Computed values

Ca6Mg2O (Fm-3m) was studied in r2SCAN meta-GGA, where its product λ⟨ω²⟩ of EPC constant and mean square phonon frequency in r2SCAN, with any SOC correction equals 102 meV² and its logarithmic moment ω_log of the Eliashberg spectral function at the r2SCAN level, after any spin-orbit correction equals 14.9 meV.
Within Boltzmann equation in r2SCAN, BeSe2Zn (I-42d) (temperature: 300) is found to have an orientationally averaged κ_lat at room temperature from r2SCAN of 17.9 W/m·K, a minimum over directions of the lattice thermal conductivity κl at room temperature from r2SCAN Boltzmann transport of 17.78 W/m·K, a ratio of maximum to minimum directional lattice thermal conductivity at room temperature from the Boltzmann transport equation with the r2SCAN functional of 1.02, a mean relative phonon linewidth at room temperature (BTE, r2SCAN) of 0.60 % and an off-diagonal share of the lattice thermal conductivity at room temperature from r2SCAN Boltzmann transport of 1.00 %.